With sX-LDA, we obtain for MgTa2Zr in P4mm a density of states within about 0.2 eV of the Fermi energy of 0.847 states/eV per atom. With r2SCAN, we obtain for orthorhombic Si2Ge3C in Imm2, orthorhombic (+1% equibiaxial strain in (001), other strain components zero) a density of states within about 0.2 eV of the Fermi energy of 0.024 states/eV per atom, a strain energy per atom of 2.644 meV/atom and a direction-averaged in-plane stress σip (positive for tension) of 2.317 GPa. With PBEsol, we obtain for V4WCr in P4/mmm a density of states within about 0.2 eV of the Fermi energy of 1.216 states/eV per atom. With r2SCAN+SOC, we obtain for orthorhombic CuRu2W in Cmcm, orthorhombic a density of states within about 0.2 eV of the Fermi energy of 0.701 states/eV per atom.